With PBEsol, we obtain for SiGe5N8 (space group Pm) a theoretical widest gap in the density of states around EF of 2.374 eV and a theoretical occupied-unoccupied gap of 2.374 eV.
With r2SCAN+SOC, we obtain for a neutral missing platinum atom (site 1 of 2) in NbPt3 (space group I4/mmm) (36-atom cell, Pt-rich) (remark: doubtful: it includes the strain energy of another functional's geometry) a ΔEf of 1.35 eV.
Calculations on the (110) surface plane of RhPtPd2Ga2 (space group Pmc21) (7.2 Å film) with PBEsol yield a work function of 4.79 eV.
Calculations on the (110) surface plane of BaMg (space group P4/mmm) (12.2 Å film) with HSE06 yield an electronic DOS in a window of about ±0.2 eV centered on the Fermi energy of 0.846 states/eV per atom.
With PBEsol, we obtain for the (10-10) surface plane of Mo2CrRuN4 (space group P-3m1) (7.3 Å film) (remark: doubtful) a theoretical electronic band gap of 0.00 eV.
Calculations on a neutral ruthenium-on-gallium antisite defect in Sc3RuCo2Ga3 (space group P31m) (27-atom cell) with r2SCAN+rVV10 yield an electronic DOS in a window of about ±0.4 eV centered on the Fermi energy of 0.717 states/eV per atom, a degree of spin polarisation around EF of -16.64 %, a total spin moment per cell of 4.809 μB and a max. atomic spin moment ms of 1.332 μB.
Calculations on a substitutional calcium impurity at the titanium site in Ti2InN (space group P63/mmc) (1 in 16) with HSE06 yield an electronic DOS in a window of about ±0.4 eV centered on the Fermi energy of 0.369 states/eV per atom.
With HSE06, we obtain for a substitutional nitrogen impurity at the oxygen site (4-fold site) in perovskite GdNiO3 (space group Pnma) (1 in 24) (remark: doubtful) a total spin moment per cell of 63 μB.